With r²SCAN, we obtain for AlAs5Ga4 in Cm a mean electron mass of 0.07 electron masses.
Calculations on a nanosheet of At2Cd in R-3m (1-layer) with HSE06+D3 (remark: doubtful) yield a mean electron mass of 0.21 electron masses.